First-principles data

Calculations on TaPt2S6 (C2/m, #12) with DFT (LDA) yield an electronic density of states near the Fermi level (within about 0.2 eV) of 0.580 states/eV per atom.
With DFT-PBEsol, we obtain for SnY4Te4 (C2/m, #12) ((100)-plane biaxial strain: -1.5%) an electronic density of states near the Fermi level (within about 0.2 eV) of 0.174 states/eV per atom, a strain energy of 3.528 meV atom⁻¹ and a mean in-plane normal stress in the tension-positive convention of -1.133 GPa.
Calculations on ZrTiTe4 (P2/m) (+2.4% biaxial strain in the (100) plane, other dimensions held) with rev-vdW-DF2 (remark: doubtful: the average over energy may be far from the value at the Fermi level itself, and can even change the other way) yield an electronic density of states near the Fermi level (within about 0.2 eV) of 0.384 states/eV per atom.
Calculations on Ge4Si3C (R3m, #160) ((11-20)-plane biaxial strain: -1.5%) with GFN1-xTB (tight binding) yield an electronic density of states near the Fermi level (within about 0.2 eV) of 0.110 states/eV per atom, a strain energy of 3.485 meV atom⁻¹ and a mean in-plane normal stress in the tension-positive convention of -1.982 GPa.
With vdW-DF, we obtain for BaSrFe2O6 (P4/mmm) (+6.75% shear strain between [001] and [100]) an electronic density of states near the Fermi level (within about 0.2 eV) of 0.224 states/eV per atom and a largest single-site spin moment (m_max) of 2.906 μ_B.
Calculations on Hf4MgN5 (Immm, #71) (lattice parameters set to MgTi4N5 values) with r2SCAN+SOC yield an electronic density of states near the Fermi level (within about 0.2 eV) of 0.177 states/eV per atom.
Calculations on GaFeMoC (P-3m1, #164) with r2SCAN+SOC yield an electronic density of states near the Fermi level (within about 0.2 eV) of 0.556 states/eV per atom, a largest single-site spin moment (m_max) of 1.518 μ_B and a maximum absolute site-resolved orbital moment m_orb of 0.015 μ_B.
With hybrid DFT (HSE06), we obtain for PtCoTi6 (I4/mmm, #139) (biaxially strained by +2% in the (001) plane, cell otherwise fixed) (remark: doubtful: the average over energy may be far from the value at the Fermi level itself, and can even change the other way) an electronic density of states near the Fermi level (within about 0.2 eV) of 0.868 states/eV per atom.
Calculations on Fe4PtPd (F-43m) (-1% uniaxial strain along [001]) with BEEF-vdW yield an electronic density of states near the Fermi level (within about 0.2 eV) of 0.695 states/eV per atom, a spin polarisation near the Fermi level of -4.27 % and a largest single-site spin moment (m_max) of 2.344 μ_B.
With optPBE-vdW, we obtain for CrCa2O4 (I4/mmm, #139) ([110], [001] shear strain component = +1.5%) an electronic density of states near the Fermi level (within about 0.2 eV) of 0.371 states/eV per atom, a spin polarisation near the Fermi level of 90.84 %, a largest single-site spin moment (m_max) of 1.783 μ_B, a strain energy of 0.703 meV atom⁻¹ and a shear stress σs of 1.258 GPa.
With hybrid DFT (HSE06), we obtain for CmSe2 (P4/nmm) an electronic density of states near the Fermi level (within about 0.2 eV) of 0.134 states/eV per atom, a spin polarisation near the Fermi level of 8.75 % and a largest single-site spin moment (m_max) of 6.827 μ_B.
Calculations on Bi2Ag6Cu (P-62m, #189) with DFT-PBEsol (remark: doubtful: the k-mesh, or the interpolation on it, may be too coarse) yield an electronic density of states near the Fermi level (within about 0.2 eV) of 0.286 states/eV per atom.
Calculations on RuRbSe2 (C2/c, #15) (at p = 1.5 GPa) with HLE17 yield an electronic density of states near the Fermi level (within about 0.2 eV) of 0.881 states/eV per atom.
Calculations on AgTi2 (I4/mmm, #139) with DFT-PBEsol yield an electronic density of states near the Fermi level (within about 0.2 eV) of 0.734 states/eV per atom and a mean magnitude of the group velocity on the Fermi surface of 3.292 10⁵ m/s.
Calculations on Cu4Ni3Rh (I4/mmm, #139) (at p = 15 GPa) with DFT-PBEsol yield an electronic density of states near the Fermi level (within about 0.2 eV) of 1.419 states/eV per atom, a spin polarisation near the Fermi level of -31.55 % and a largest single-site spin moment (m_max) of 0.343 μ_B.
Calculations on Ga2Pt4TiMg (Amm2, #38) (lattice parameters set to MgScPt4Ga2 values) with DFT (r2SCAN) yield an electronic density of states near the Fermi level (within about 0.2 eV) of 0.348 states/eV per atom.
Calculations on Mo5WN3 (P3m1, #156) with mBEEF yield an electronic density of states near the Fermi level (within about 0.2 eV) of 0.539 states/eV per atom.
Calculations on Zr3S4Te2 (P3m1, #156) (at p = 1.5 GPa) with HSE06+D3(BJ) yield an electronic density of states near the Fermi level (within about 0.2 eV) of 0.127 states/eV per atom.
Calculations on Al4ZrTa (F-43m, #216) with hybrid DFT (HSE06) yield an electronic density of states near the Fermi level (within about 0.2 eV) of 0.311 states/eV per atom.
With DFT (LDA), we obtain for InPd3 (Pm-3m, #221) ((110)-plane biaxial strain: +1.2%) an electronic density of states near the Fermi level (within about 0.2 eV) of 0.777 states/eV per atom, a mean magnitude of the group velocity on the Fermi surface of 3.653 10⁵ m/s, a strain energy of 3.447 meV atom⁻¹ and a mean in-plane normal stress in the tension-positive convention of 3.120 GPa.
Calculations on NbPd2 (Immm) (at 3 GPa) with DFT-PBEsol yield an electronic density of states near the Fermi level (within about 0.2 eV) of 0.602 states/eV per atom and a mean magnitude of the group velocity on the Fermi surface of 5.662 10⁵ m/s.
With mBEEF, we obtain for V5Ge (Cmmm, #65) ((100)-plane biaxial strain: -0.75%) an electronic density of states near the Fermi level (within about 0.2 eV) of 0.851 states/eV per atom.
Calculations on In2Au4Ca (I4/mmm, #139) with WC yield an electronic density of states near the Fermi level (within about 0.2 eV) of 0.283 states/eV per atom.
Calculations on Pt7Pd (Fm-3m) (+2.25% biaxial strain in the (001) plane, other dimensions held) with LAK yield an electronic density of states near the Fermi level (within about 0.2 eV) of 1.944 states/eV per atom.